HSE gives an O vacancy with added F near the GeO2/Ge(001) interface (d_int = 0.4 Å (in a-GeO2, from interface #1)) (remark: one site in one model; this method missed its lab check) a +1/-1 CTL with respect to the VBM of Ge of 0.54 eV.